Simulation summary

crystal  symmetry  system  theory  result
Cs2NiVCl6  I4/mmm  -  PBE  max. atomic moment 2.06 μB; magnetisation μ0M 0.00 T; magnitude of the spin polarisation of the Fermi-level density of states 0.0 %; energetic preference for ferromagnetism over the lowest-lying alternative ordering -0.4 meV per magnetic atom
MnFeSe2  Pccm  -  r2SCAN  max. atomic moment 4.08 μB; magnetisation μ0M 0.00 T; energetic preference for ferromagnetism over the lowest-lying alternative ordering -305 meV per magnetic atom
CsKCu4P2  No. 160  -  HSE06  magnetic moment 0.00 μB/atom
Cs2AgNbSe4  No. 70  -  HSE06  calculated minimum direct band gap 2.49 eV
Cs2Sn3Se7  No. 1  -  r2SCAN+rVV10  formation energy from the elements -0.74 eV/atom
BaCaSn  No. 62  temperature: 300, doping: 20  a constant relaxation time in r2SCAN with spin-orbit coupling  S (n-type, 10²⁰ cm⁻³, 300 K, constant τ) -59 μV/K; thermopower at 300 K for hole doping of 10²⁰ cm⁻³ within the constant scattering time approximation 172 μV/K
CuF2  Pna21  -  HSE06  calculated minimum direct band gap 4.51 eV
BaRh3In2  No. 191  no spin  r2SCAN  ρ 8.89 g/cc; atomisation energy per atom 4.32 eV/atom; density of states at the Fermi energy 0.53 per eV per atom
ThAsSe  P4/nmm  -  r2SCAN+rVV10  compression modulus 95 GPa
Li3ZnInGe2  No. 160  -  r2SCAN+rVV10  ρ 4.85 g/cc; decomposition energy (negative if stable) 18 meV per atom; atomisation energy per atom 2.81 eV/atom
TaCoNi  No. 74  -  r2SCAN  magnetic moment 0.00 μB/atom
CoMn2WO6  No. 146  -  r2SCAN+U  atomic volume 11.3 Å³ per atom
ThPa2Hf2P5  No. 160  -  r2SCAN  atomic volume 20.8 Å³ per atom
UCoH  No. 63  no spin  r2SCAN  formation energy from the elements 0.00 eV/atom
PtAuSn3Sb3  No. 2  -  r2SCAN  elastic shear modulus 41 GPa; E-modulus 104 GPa
cubic CsFeO2  -  -  r2SCAN+rVV10  atomic volume 18.9 Å³ per atom
Cs6K20NaF27  No. 225  -  HSE06  calculated minimum direct band gap 7.62 eV; ρ 3.11 g/cc
RbFeScF6  No. 119  element: Fe  PBEsol+U+V  mean U_LR 6.92 eV; mean linear-response V (metal–ligand) 1.20 eV; d-orbital contribution to the valence band maximum from PBEsol+U+V 81 %
Tl2Pt3S4  No. 10  -  r2SCAN+rVV10  atomic volume 21.2 Å³ per atom
La2YMn3P3O3  No. 59  gap: own, wavelength: 589, thickness: 500  r2SCAN  calculated optical absorption edge minus bandgap 0.34 eV; calculated Kane energy EP of the lowest direct interband transition 0.32 eV; RI at 589 nm 3.42; birefringence at 589 nm 0.938
Li2BeSiO4  C2221  -  derived from r2SCAN and from AFQMC on cohesion (with the RPA's size correction)  E_coh/V (AFQMC) 0.633 eV/Å³
Mg2Fe2O5  No. 63  -  r2SCAN+rVV10  ρ 4.60 g/cc; decomposition energy (negative if stable) 85 meV per atom; atomisation energy per atom 5.32 eV/atom
KCuTi2Se4  No. 166  -  r2SCAN  max. atomic moment 0.84 μB; magnetisation μ0M 0.00 T; magnitude of the spin polarisation of the Fermi-level density of states 0.0 %; energetic preference for ferromagnetism over the lowest-lying alternative ordering 0.0 meV per magnetic atom
Mn2Fe3Ti3O12  P1  -  r2SCAN+U  energetic preference for ferromagnetism over the lowest-lying alternative ordering -77 meV per magnetic atom